compound  system  theory  theoretical band gap [eV]  measured
beta-AlAgO2  (100) surface plane, film 10.7 angstroms in thickness  HSE06  2.00  bulk AlAgO2 (orthorhombic β, Pna21): band gap 2.95 eV
Al5CuY3  (10-10)-oriented film, ca. 12 Å thick, in the ordered crystal's own setting, outermost Y sites occupied by Lu  HSE06  0.00  -